PET-OMat-S (machine-learned potential) run on Hg₂SnGeP₄ (space group I4̄) finished: volume per atom = 24.8 Å3/atom